Simulation summary

Crystal, Space group, Case, Method, Remark, Computed band gap [eV], measured
Cs2AgCuBr6, No. 139, -, LDA, doubtful: the gap is so narrow that the bands may be crossed or inverted, 0.1, -
epsilon-Cu3Sn(001) surface, No. 59, slab thickness = 4.8 Å, r²SCAN+SOC, -, 0.0, "bulk Cu3Sn (phase not stated): band gap = 0 eV (a metal, no gap)"
MgHfPtPd(110) surface, No. 216, slab thickness = 4.6 Å, HSE06, -, 0.0, -
CrRh2, No. 194, -, HSE06, -, 0.0, -
CaLaS2, -, "thin film exposing the (110) face, ~12 Å thick ({100} of the parent cubic lattice), outermost Ca replaced by Mg", PBEsol, -, 0.0, -
Sc2Te3, R-3c, -, GLLB-SC, -, 1.1, -
In4GaPAs4(010) surface, No. 8, slab thickness = 4.2 Å, HISS, -, 2.4, -
HfNb5C4, C2/m, "(100) surface, 6.6 Å film", r²SCAN, -, 0.0, -
Mg3HgTeSe3, No. 160, -, HSE06, -, 2.0, -
BaTiS4, No. 15, -, HSE06, -, 2.2, -
PuI3, Cmcm, "sheet, 1 layer", HSE06+D3(BJ), doubtful, 2.1, -
SnGeSTe, Pm, "sheet, 2 layers", SCAN+rVV10, -, 0.2, -
MoVPt2Se8, P2, "sheet, 2 layers", rVV10, doubtful: the gap is so narrow that the bands may be crossed or inverted, 0.1, -
Hg2Zn2S3Se(010) surface, No. 8, slab thickness = 6.0 Å, HSE06, -, 2.6, -
SnGeSeTe, R3m, "(010) surface, 6.3 Å film", HISS, -, 0.7, -
HoCu2In, Fm-3m, "(110) surface, 9.2 Å film", PBEsol, -, 0.0, -
VZnPt7, No. 44, -, HSE06, -, 0.0, -
In3BiSb2S6, Cm, -, GW (G₀W₀@HSE06), -, 0.9, -
MoPt3Cu2, No. 123, -, r²SCAN-L, -, 0.0, -
Mn2ZrWO8, No. 65, -, r²SCAN+rVV10, not the ground state, 0.4, -
Sc4Ir3RhPt4Zn4, No. 215, -, OFR2, -, 0.0, -
FrLuSe2(11-20) surface, No. 166, slab thickness = 4.1 Å, HSE06, -, 3.3, -
Ti2RuNi2Al5(110) surface, No. 123, slab thickness = 4.1 Å, HSE06, -, 0.0, -
HfSi2C3(100) surface, No. 44, slab thickness = 6.4 Å, HSE06, -, 1.7, -